tetragonal Y-Zn-Pb compound YZnPb2 in P4/nmm, no. 129 | DFT-r2SCAN | enthalpy of formation -0.4 eV per atom
LaTlInSbSe4 in P2/m | DFT (LDA) (remark: doubtful: it includes the strain energy of another functional's geometry) | enthalpy of formation -0.8 eV per atom